- Al12 Nb2 Ti1 W1 [Cmm2], neutral titanium antisite on the aluminum site (Ti(Al)) (next to 8 Al, 2 Ti and 2 W), 48-atom host supercell, chemical potentials taken from the elemental phases: DFT-r2SCAN E_form 0.73 eV